TiSi2 (titanium silicide) in No. 70, Ag substitutional on Ti, a < b < c axis setting
functional: r2SCAN meta-GGA
remark: not checked against measurements
formation energy relative to the most stable Ag site in the extreme Ti-rich limit, where a native defect has zero formation energy: 2.04 eV
formation energy relative to the most stable Ag site in the extreme Si-rich limit, where a native defect has zero formation energy: 0.00 eV
ΔE_f relative to the most stable Ag site (midpoint chemical potentials): 0.00 eV

NiAl intermetallic in No. 221, Ag substitutional on Ni
functional: r2SCAN meta-GGA
remark: not checked against measurements
formation energy relative to the most stable Ag site in the extreme Ni-rich limit, where a native defect has zero formation energy: 1.14 eV
formation energy relative to the most stable Ag site in the extreme Al-rich limit, where a native defect has zero formation energy: 0.00 eV
ΔE_f relative to the most stable Ag site (midpoint chemical potentials): 0.11 eV

CoSi2 (cobalt silicide) in No. 225, interstitial Ag
functional: RPBE
remark: not checked against measurements; may not be converged with the cell's size
formation energy relative to the most stable Ag site in the extreme Co-rich limit, where a native defect has zero formation energy: 0.66 eV
formation energy relative to the most stable Ag site in the extreme Si-rich limit, where a native defect has zero formation energy: 1.55 eV
ΔE_f relative to the most stable Ag site (midpoint chemical potentials): 1.10 eV

CuAl2 intermetallic in No. 140, Ag substitutional on Cu
functional: DFT (PBEsol)
remark: not checked against measurements
formation energy relative to the most stable Ag site in the extreme Cu-rich limit, where a native defect has zero formation energy: 0.74 eV
formation energy relative to the most stable Ag site in the extreme Al-rich limit, where a native defect has zero formation energy: 0.00 eV
ΔE_f relative to the most stable Ag site (midpoint chemical potentials): 0.07 eV

MoSi2 (molybdenum silicide) in No. 139, Ag substitutional on Si
functional: RPBE
remark: not checked against measurements; may not be converged with the cell's size
formation energy relative to the most stable Ag site in the extreme Mo-rich limit, where a native defect has zero formation energy: 0.00 eV
formation energy relative to the most stable Ag site in the extreme Si-rich limit, where a native defect has zero formation energy: 3.39 eV
ΔE_f relative to the most stable Ag site (midpoint chemical potentials): 0.00 eV

Al3Sc in Pm-3m, Ag on Sc's site
functional: DFT (PBEsol)
remark: not checked against measurements
formation energy relative to the most stable Ag site in the extreme Al-rich limit, where a native defect has zero formation energy: 0.14 eV
formation energy relative to the most stable Ag site in the extreme Sc-rich limit, where a native defect has zero formation energy: 3.52 eV
ΔE_f relative to the most stable Ag site (midpoint chemical potentials): 1.83 eV